fcc Ir Σ11 (113)[1-10] symmetric tilt grain boundary containing B solute, one solute atom per 0.86 nm²
functional: GGA-PBEsol
remark: the same calculation in r2SCAN missed its lab check
minimum segregation energy over all sites, relative to an interstitial site in bulk Ir (negative if bound): -1.25 eV